DFT results

When an O atom (bonded to 1 Ga and 2 Zn at 1.81 to 1.95 Å) in low-density a-InGaZnO₄ (ρ = 5.53 g/cm³) (melt-quench model no. 7, without defects) is calculated with LAK on r²SCAN geometries (remark: such values missed their lab check; a learned potential made the glass), the quadrupole coupling C_Q of ¹⁷O is 3.11 MHz.